SSeW, nanosheet, +2% in-plane uniaxial strain perpendicular to the shortest lattice vector / RPBE / ionization energy 5.2 eV
bixbyite Ga₂O₃ / PBEsol / computed smallest direct gap 2.578 eV; vs experimental value: Ga2O3 (β, C2/m): smallest direct gap 4.9 eV (ARPES)